Simulation summary

## KMgAuSe2 (potassium magnesium gold selenide) in Cmme
r2SCAN+rVV10 shifted to the HSE06 gap results
index of refraction for a-polarized light (589 nm): 2.43
index of refraction along b at a wavelength of 589 nm: 2.45
real part of the refractive index for E ∥ c at 589 nm: 2.47

## ZnSe (zinc selenide) in R3m
r2SCAN shifted to the HSE06 gap results
no(589 nm): 2.61
real part of the refractive index for E ∥ c at 589 nm: 2.62
observed: ZnSe (F-43m): refractive index = 2.41 (at 10600 nm), refractive index = 2.4 (mean value)

## Ce4N2Se3 in Pnma
r2SCAN shifted to the HSE06 gap results
index of refraction for a-polarized light (589 nm): 2.83
index of refraction along b at a wavelength of 589 nm: 2.88
real part of the refractive index for E ∥ c at 589 nm: 2.79

## Na3Li2IO6 in C2/m
r2SCAN shifted to the HSE06 gap results
index of refraction for a-polarized light (589 nm): 1.67
index of refraction along b at a wavelength of 589 nm: 1.69
index of refraction at 589 nm for light polarized perpendicular to the ab-plane: 1.70

## La4YN5 (lanthanum yttrium nitride) in I4
r2SCAN shifted to the HSE06 gap results
no(589 nm): 3.33
real part of the refractive index for E ∥ c at 589 nm: 3.06

## Sr2Sc2(B2O5)(BO3)2 in P-1
r2SCAN shifted to the HSE06 gap results
refractive index at 589 nm at 47° to the c axis: 1.69
refractive index for 589 nm light polarised at an angle of 29° to the b-axis: 1.76
n (λ = 589 nm, E at 23° to a): 1.78

## La4Si2O7S3 in I41/amd
r2SCAN shifted to the HSE06 gap results
no(589 nm): 2.21
real part of the refractive index for E ∥ c at 589 nm: 2.20

## NaGeAs3 in P2_1/m
r2SCAN+rVV10 shifted to the HSE06 gap results
refractive index at 589 nm at 27° to the c axis: 3.05
n (λ = 589 nm, E at 41° to a): 3.82
index of refraction along b at a wavelength of 589 nm: 4.07

## AgAuO2 (silver gold oxide) in C2/m
r2SCAN+rVV10 shifted to the HSE06 gap results
n (λ = 589 nm, E at 19° to a): 2.42
index of refraction along b at a wavelength of 589 nm: 2.98
refractive index at 589 nm at 42° to the c axis: 3.54

## CaAl2Se4 (calcium aluminum selenide) in P4/nbm
r2SCAN+rVV10 shifted to the HSE06 gap results
no(589 nm): 2.42
real part of the refractive index for E ∥ c at 589 nm: 2.54

## LiCd2InS4 in Cm
r2SCAN shifted to the HSE06 gap results
index of refraction along b at a wavelength of 589 nm: 2.35
refractive index at 589 nm nearly normal to the ab plane: 2.36
n (λ = 589 nm, E at 7° to a): 2.38

## NaTlCa2O4 (sodium thallium calcium oxide) in Imma
r2SCAN shifted to the HSE06 gap results
index of refraction for a-polarized light (589 nm): 2.08
index of refraction along b at a wavelength of 589 nm: 2.06
real part of the refractive index for E ∥ c at 589 nm: 2.20